First-principles data

Re on Ru's site at the I1 stacking fault on (0001) in Ru (space group P63/mmc) was studied in RPBE on r2SCAN geometries (remark: not checked against measurements; the reference site may not be converged), where its ΔE_seg (site adjacent to the fault plane, nearest position, negative = segregation favored) equals 0.021 eV and its segregation energy at the lowest-energy site near the fault (negative = bound) equals -0.023 eV.
Within HSE06 on r2SCAN geometries, Al on Si's site at the extrinsic stacking fault on (111) in SiC (space group F-43m) (charge -1) (remark: not checked against measurements) is found to have a dopant segregation energy at the site closest to the fault plane, taken from the side of the polar fault with the lower dopant energy, negative values meaning segregation is favored of 0.051 eV and a minimum segregation energy over sites near the planar fault, for the side of the polar fault on which the defect has the lower energy, negative if bound to the fault of -0.022 eV.